{"compound": "tetragonal Hf2N2O", "space_group": "#139", "method": "r2SCAN", "Eg (r2SCAN, 300 K) [eV]": 2.05}